tetragonal CoNi2Ga (space group P4/mmm) was studied in HSE06 hybrid DFT, where its D(E) averaged from about 0.4 eV below to about 0.4 eV above EF equals 0.347 states/eV per atom, its DOS spin polarization near EF equals -21.62 % and its largest on-site spin moment equals 2.066 μB.

trigonal In3AsSb2 (space group P-3m1) was studied in r2SCAN meta-GGA, where its volume equals 26.5 Å³/atom.

Within r2SCAN meta-GGA, LiNbO3-type magnesium titanate (remark: doubtful) is found to have an electron band mass of 1.92 m₀.

monoclinic sulphur trioxide (space group P21/c) (+1% biaxial strain in the (010) plane) was studied in r2SCAN+rVV10, where its strain energy per atom equals 0.231 meV atom⁻¹ and its mean in-plane normal stress in the tension-positive convention equals 0.256 GPa.

Within MS2, trigonal ScCu2GaO4 (space group P-3m1) (remark: doubtful: it includes the strain energy of another functional's geometry) is found to have a ΔEf of -1.92 eV/atom.

RbMgSbCl6 (space group P312) was studied in DFT (PBEsol), where its G_VRH equals 5.83 GPa, its Hill-averaged Young's modulus equals 15.55 GPa, its single-crystal elastic constant C11 equals 30.85 GPa, its single-crystal elastic constant C12 equals 18.23 GPa and its single-crystal elastic constant C13 equals 10.75 GPa.

Within DFT (PBEsol), tetragonal Ba3Cr2S6 (space group I4/mmm) is found to have a single-crystal elastic constant C13 of 29.42 GPa, a single-crystal elastic constant C33 of 98.91 GPa, a single-crystal elastic constant C44 of 19.34 GPa, a largest on-site spin moment of 2.564 μB, a νH of 0.289 and a polycrystalline longitudinal sound velocity of 4.615 km s⁻¹.

Within HSE06 hybrid DFT, tetragonal ordered Hg0.4Zn0.6S0.8Se0.2 (space group I-4m2) is found to have a calculated bandgap energy of 1.25 eV.